An O atom (bonded to 4 In; 3.20 Å from the defect) at an O vacancy holding two H (charge +2; as one H on metal and a hydroxyl; the missing O was bonded to 2 In and 1 Ga; nearest metals In at 2.0 Å, In at 2.1 Å, Ga at 2.8 Å, Ga at 3.0 Å and Ga at 3.4 Å) in amorphous In-Ga-Zn oxide (In:Ga:Zn = 3:2:1) was studied in LAK on r2SCAN geometries (remark: such values missed their lab check; a learned potential made the glass; the sign means little, as η is near 1), where its ¹⁷O quadrupolar coupling constant C_Q equals -0.95 MHz.
Within HISS, a near-interface V_Ga at HfO$_{2}$/GaAs(110) (3.3 Å deep in GaAs at the lower interface 2, GaAs(110)/HfO$_{2}$, 4 As neighbours) (remark: one site in one model; the defect moves or rebonds away from this site; not converged with the cell's size; the same calculation in HSE06 missed its lab check) is found to have a (+3/+1) charge transition level above the VBM of GaAs of 0.33 eV.
Interstitial O next to interstitial O in β-Si3N4 (space group P63/m) (net spin 0 μB at charge 0 and 1 μB at charge -1, in a metastable form at charge 0) was studied in HISS (remark: such values missed their lab check), where its Franck–Condon relaxation energy in charge state 0 after a vertical transition from charge state -1 equals 1.35 eV, its dimensionless Huang–Rhys coupling constant S for the defect relaxing in charge state 0 from its charge -1 geometry equals 25, its 1D effective phonon energy ħΩ, charge 0, 0/-1 CCD equals 49 meV, its Franck–Condon relaxation energy in charge state -1 after a vertical transition from charge state 0 equals 1.25 eV, its dimensionless Huang–Rhys coupling constant S for the defect relaxing in charge state -1 from its charge 0 geometry equals 23 and its 1D effective phonon energy ħΩ, charge -1, 0/-1 CCD equals 49 meV.
the gas-phase reaction Hf(NEtMe)(OMe)3 → Hf(OMe)3 + NEtMe was studied in a collision-limit estimate on CCSD(T)//PBE0-D3(BJ) (remark: not checked against measurements), where its log10 of the upper limit to the high-pressure-limit rate constant (s⁻¹) at 200 °C equals -21.7, its log10 of the upper limit to the high-pressure-limit rate constant (s⁻¹) at 300 °C equals -14.3 and its log10 of the upper limit to the high-pressure-limit rate constant (s⁻¹) at 400 °C equals -9.2.
A nearest-neighbor Sc$_{Hf}$–Nb$_{Hf}$ pair in m-HfO$_{2}$ (charge -1, spin 1/2, about C1 symmetry, nucleus: Nb with 7 O at 1.96 to 2.28 Å, part of the defect and with the most spin) was studied in PBEsol on HSE06 geometries (remark: not checked against measurements), where its ⁹³Nb NQCC equals 110 MHz.
Within HSE06-D3(BJ)//r2SCAN+rVV10 with a ωB97M-V cluster correction, the etch step H(g) → H (on its neighbour Si), with the surface's Ge-Si parted (the first reaction of H• near the Ge-Si back bond of (*Si)2GeH2; once the site has reacted with 1 H2) on Si0.5Ge0.5(100)-(2×1), with one H on each dimer atom (near the site: one Si atom starts bonded to Si at 2.36, Ge at 2.38, Ge at 2.39, Ge at 2.40 Å, 1.22 nm² cell) (remark: not checked against measurements; one random arrangement of the alloy) is found to have a reaction energy with the separated reactants as the zero of energy of -1.00 eV.
An O atom (bonded to C, and to Si of the surface) of intact adsorbed Cr(CO)6 on bare NiSi (010) substrate (Pnma axes, b < a, c) (surface coverage 0.89 nm⁻²) was studied in r2SCAN ΔSCF on r2SCAN+rVV10 geometries (remark: not checked against measurements; the thin slab distorts; the surface is metastable, as it has a lower form; at best metastable, as a reacted form is lower), where its O 1s binding energy shift relative to O bonded to C in gas-phase Cr(CO)$_{6}$ (work function of the adsorbate-free surface added) equals -3.88 eV, its O 1s BE shift, initial-state part (adsorbate-free surface WF added, reference: O bonded to C in gas-phase Cr(CO)$_{6}$) equals -1.36 eV and its O 1s BE shift due to final-state effects, referenced to O bound to C in Cr(CO)$_{6}$ vapor (WF of the adsorbate-free surface added to the BE) equals -2.52 eV.
Within DFT (r2SCAN), an In atom (bonded to 6 O at 2.07 to 2.30 Å) in melt-quenched amorphous InGaZnO$_{4}$ (quench rate 3 K/ps) (no defects, quench #6) (remark: such values missed their lab check, which had only other elements; a learned potential made the glass) is found to have a ¹¹⁵In quadrupolar coupling constant C_Q of 237 MHz and a η$_{Q}$ of 0.61.
The etch step *OH + *OH → *O + H2O(g) (H2O forming from OH and a neighbouring OH; once the site has reacted with 2 HCl) on bare rutile GeO$_{2}$(110) slab (1.07 nm² slab model) was studied in transition-state theory on rev-vdW-DF2//r2SCAN+rVV10 (remark: not checked against measurements; sensitive to the slab's thickness; the initial surface may have a lower form; the products lie above the transition state), where its barrier-crossing rate constant at 25 °C, expressed as log10(k/s⁻¹) equals -19.6, its barrier-crossing rate constant at 250 °C, expressed as log10(k/s⁻¹) equals -5.3 and its barrier-crossing rate constant at 600 °C, expressed as log10(k/s⁻¹) equals 2.3.
Within harmonic transition-state theory on optB88-vdW//rev-vdW-DF2, the reaction Ni(tmeda)Cl2* → Ni(tmeda)Cl* + Cl* on Al/Ni-terminated NiAl(110) precovered with 5.5 C2H5 per nm² (1.64 nm² cell, tmeda: tetramethylethylenediamine) (remark: the same calculation in rev-vdW-DF2 missed its lab check on clean surfaces' barriers; the layer has a lower arrangement that the search missed; the saddle has no imaginary mode on a rigid slab; the layer rearranges into a higher form than its reference, and a lower one may exist; the search may have missed a lower arrangement of the layer; may be too fast, as any rise to the separated fragments isn't counted) is found to have a log10(k$_{f}$/s⁻¹) at 200 °C of 8.2, a log10(k$_{f}$/s⁻¹) at 300 °C of 9.1 and a log10(k$_{f}$/s⁻¹) at 400 °C of 9.6.
The recoil ejection of Mo from the surface of H-modified Mo(110) (7.2 H nm⁻² added to the bare surface) (surface-normal outward recoil, E$_{r}$ = 8.211 eV, Mo with 10 Mo-Mo / 2 Mo-H bonds to the surface, 1.11 Å below the topmost atom, lateral cell 0.84 nm², 0 K, one trajectory) was studied in r2SCAN molecular dynamics, where its height gained by the molybdenum atom after 13.99 fs equals 0.55 Å, its height gained by the molybdenum atom after 27.19 fs equals 1.03 Å, its height gained by the molybdenum atom after 42.59 fs equals 1.54 Å, its height gained by the molybdenum atom after 60.19 fs equals 2.05 Å, its height gained by the molybdenum atom after 79.99 fs equals 2.53 Å and its height gained by the molybdenum atom after 106.39 fs equals 3.04 Å.
the reaction cyclo[CH(SiI2)CHCHCHCH]* → (Cp)* + SiI2* on Si-terminated HfSi(210) (axes b < c < a) was studied in harmonic transition-state theory on RPBE//rev-vdW-DF2, where its log10(k$_{f}$/s⁻¹) at 200 °C equals 8.7, its log10(k$_{f}$/s⁻¹) at 300 °C equals 9.4, its log10(k$_{f}$/s⁻¹) at 400 °C equals 10.0 and its log10 of the site-normalized backward rate constant in s⁻¹ at unit coverages, 300 °C equals 5.2.